Within DFT-PBE, Ti4Mo2CN (#164) (4 GPa) is found to have a relative volume change of -2.052 %.

Within rev-vdW-DF2, B2NAs (P-6m2) (remark: doubtful) is found to have a c-axis lattice parameter of 6.646 Å.